Computed values

Compound & Space group & Case & Theory & Remark & Result \\
\hline
rhombohedral NbCo$_3$Si$_4$ & R3 & - & vdW-DF3-opt2 & - & mean density of states in a window of roughly ±0.2 eV centred on E$_F$ 0.831 states/eV per atom \\
tetragonal WMn$_2$Pt & P4/mmm & under uniaxial strain of +0.8% in the [110] direction & PBEsol+SOC & - & mean density of states in a window of roughly ±0.2 eV centred on E$_F$ 0.814 states/eV per atom; largest on-site spin moment 1.170 μB; magnitude of the largest atomic orbital magnetic moment 0.018 μB \\
tetragonal GdIr$_2$Ga$_2$ & I4/mmm & under uniaxial strain of +2% in the [001] direction & WC & - & mean density of states in a window of roughly ±0.2 eV centred on E$_F$ 0.573 states/eV per atom; spin polarization around the Fermi energy -10.40 %; largest on-site spin moment 6.965 μB \\
orthorhombic FeRuB$_2$ & Imm2 & - & GGA-PBEsol & - & mean density of states in a window of roughly ±0.2 eV centred on E$_F$ 0.434 states/eV per atom; average Fermi velocity 4.069 10⁵ m/s; G$_{Hill}$ 150.9 GPa; VRH Young's modulus 387.4 GPa; Poisson's ratio from the Hill-averaged bulk and shear moduli 0.283; longitudinal wave velocity of the polycrystalline aggregate 7.889 km/s \\
Hf2VPt & P4/mmm & - & r²SCAN & - & mean density of states in a window of roughly ±0.2 eV centred on E$_F$ 0.980 states/eV per atom; average Fermi velocity 3.748 10⁵ m/s; unscreened plasma energy averaged over polarisation directions 5.092 eV; in-plane Drude plasma frequency 5.573 eV; Drude plasma frequency for light polarized along c 3.957 eV; direction-averaged resistivity scaling figure of merit (ρ$_{0λ}$) 8.462 10⁻¹⁶ Ω m² \\
trigonal Lu$_3$C$_2$ & P$\bar{3}$m1 & - & GGA-PBEsol & - & mean density of states in a window of roughly ±0.2 eV centred on E$_F$ 0.556 states/eV per atom; G$_{Hill}$ 35.87 GPa; VRH Young's modulus 90.25 GPa; elastic constant C$_{11}$ 188.9 GPa; elastic constant C$_{12}$ 47.85 GPa; elastic constant C$_{13}$ 16.10 GPa \\
cubic Ba$_3$MgO & Pm$\bar{3}$m & - & HISS & - & mean density of states in a window of roughly ±0.2 eV centred on E$_F$ 0.763 states/eV per atom \\
orthorhombic Cu$_2$SiSe$_3$ & Imm2 & - & optB86b-vdW & - & mean density of states in a window of roughly ±0.2 eV centred on E$_F$ 0.113 states/eV per atom \\
tetragonal Nb$_2$Ag & I4/mcm & - & AM05 & doubtful: the average over energy may be far from the value at the Fermi level itself, and can even change the other way & mean density of states in a window of roughly ±0.2 eV centred on E$_F$ 1.166 states/eV per atom \\
NiAs-type TiS & - & under biaxial strain of -1.6% in the (10$\bar{1}$0) plane & r2SCAN+rVV10 & doubtful: the average over energy may be far from the value at the Fermi level itself, and can even change the other way & mean density of states in a window of roughly ±0.2 eV centred on E$_F$ 0.595 states/eV per atom \\
tetragonal LaScSi & P4/nmm & - & LAK & - & mean density of states in a window of roughly ±0.2 eV centred on E$_F$ 1.122 states/eV per atom \\
hexagonal Sn$_2$Te & P6$_3$/mmc & fixed Pt$_2$Te cell & r²SCAN & - & mean density of states in a window of roughly ±0.2 eV centred on E$_F$ 0.449 states/eV per atom; unscreened plasma energy averaged over polarisation directions 9.304 eV; in-plane Drude plasma frequency 8.583 eV; Drude plasma frequency for light polarized along c 10.60 eV; direction-averaged resistivity scaling figure of merit (ρ$_{0λ}$) 7.593 10⁻¹⁶ Ω m²; basal-plane ρλ 8.517 10⁻¹⁶ Ω m² \\